[scalar-relativistic PBE0] free pair of neutral gallium and silver atoms, lowest electronic state found, head-on collision, by centre-of-mass energy (remark: not checked against measurements): classical turning point at 1 eV = 1.889 angstrom, classical turning point at 3 eV = 1.780 angstrom, classical turning point at 10 eV = 1.585 angstrom, classical turning point at 30 eV = 1.364 angstrom, classical turning point at 100 eV = 1.107 angstrom, classical turning point at 300 eV = 0.866 angstrom
[scalar-relativistic ωB97M-V] free pair of neutral oxygen and arsenic atoms, lowest electronic state found, head-on collision, by centre-of-mass energy (remark: not checked against measurements): classical turning point at 1 eV = 1.274 angstrom, classical turning point at 3 eV = 1.238 angstrom, classical turning point at 10 eV = 1.150 angstrom, classical turning point at 30 eV = 1.016 angstrom, classical turning point at 100 eV = 0.818 angstrom, classical turning point at 300 eV = 0.603 angstrom
[scalar-relativistic MP2] free pair of neutral gallium and cesium atoms, lowest electronic state found, head-on collision, by centre-of-mass energy (remark: not checked against measurements): classical turning point at 1 eV = 2.405 angstrom, classical turning point at 3 eV = 2.152 angstrom, classical turning point at 10 eV = 1.808 angstrom, classical turning point at 30 eV = 1.490 angstrom, classical turning point at 100 eV = 1.160 angstrom, classical turning point at 300 eV = 0.903 angstrom
[scalar-relativistic ωB97M-V] free pair of neutral technetium and iodine atoms, lowest electronic state found, head-on collision, by centre-of-mass energy (remark: not checked against measurements): classical turning point at 1 eV = 1.999 angstrom, classical turning point at 3 eV = 1.916 angstrom, classical turning point at 10 eV = 1.747 angstrom, classical turning point at 30 eV = 1.526 angstrom, classical turning point at 100 eV = 1.240 angstrom, classical turning point at 300 eV = 0.973 angstrom
[scalar-relativistic LDA] isolated neutral Mn–Mn diatomic system, lowest electronic state found, head-on collision, by centre-of-mass energy (remark: not checked against measurements): classical turning point at 1 eV = 1.377 angstrom, classical turning point at 3 eV = 1.322 angstrom, classical turning point at 10 eV = 1.214 angstrom, classical turning point at 30 eV = 1.073 angstrom, classical turning point at 100 eV = 0.878 angstrom, classical turning point at 300 eV = 0.689 angstrom
[scalar-relativistic CCSD(T)] free pair of neutral neon and lanthanum atoms, lowest electronic state found, head-on collision, by centre-of-mass energy (remark: not checked against measurements): classical turning point at 1 eV = 2.215 angstrom, classical turning point at 3 eV = 1.900 angstrom, classical turning point at 10 eV = 1.584 angstrom, classical turning point at 100 eV = 0.974 angstrom, classical turning point at 300 eV = 0.747 angstrom, classical turning point at 1000 eV = 0.510 angstrom
[scalar-relativistic r2SCAN] free pair of neutral potassium and tellurium atoms, lowest electronic state found, head-on collision, by centre-of-mass energy (remark: not checked against measurements): classical turning point at 1000 eV = 0.603 angstrom, classical turning point at 3000 eV = 0.4091 angstrom
[scalar-relativistic CCSD(T)] free pair of neutral helium and molybdenum atoms, lowest electronic state found, head-on collision, by centre-of-mass energy (remark: not checked against measurements): classical turning point at 1000 eV = 0.2626 angstrom, classical turning point at 3000 eV = 0.1476 angstrom
[scalar-relativistic Hartree-Fock] free pair of neutral sodium and potassium atoms, lowest electronic state found, head-on collision, by centre-of-mass energy (remark: not checked against measurements): classical turning point at 1000 eV = 0.4023 angstrom, classical turning point at 3000 eV = 0.2431 angstrom
[scalar-relativistic PBE0] free pair of neutral carbon and bromine atoms, lowest electronic state found, head-on collision, by centre-of-mass energy (remark: not checked against measurements): classical turning point at 1000 eV = 0.3807 angstrom, classical turning point at 3000 eV = 0.2336 angstrom
[scalar-relativistic r2SCAN] free pair of neutral chlorine and iron atoms, lowest electronic state found, head-on collision, by centre-of-mass energy (remark: not checked against measurements): classical turning point at 1 eV = 1.553 angstrom, classical turning point at 3 eV = 1.490 angstrom, classical turning point at 10 eV = 1.348 angstrom, classical turning point at 30 eV = 1.149 angstrom, classical turning point at 100 eV = 0.890 angstrom, classical turning point at 300 eV = 0.690 angstrom
[scalar-relativistic Hartree-Fock] an isolated pair of neutral Co and Br atoms, lowest electronic state found, head-on collision, by centre-of-mass energy (remark: not checked against measurements): classical turning point at 1 eV = 1.827 angstrom, classical turning point at 3 eV = 1.732 angstrom, classical turning point at 10 eV = 1.539 angstrom, classical turning point at 30 eV = 1.293 angstrom, classical turning point at 100 eV = 1.019 angstrom, classical turning point at 300 eV = 0.797 angstrom